Task: estimate the r2SCAN result for the MAX-phase GaNTi₂(10-10) surface (a half layer of N termination above Ti₂Ga).
Answer: surface energy 2.27 J/m²

Task: estimate the r2SCAN result for the beta-CuPd(110) surface (CuPd termination above CuPd).
Answer: surface energy 1.64 J/m²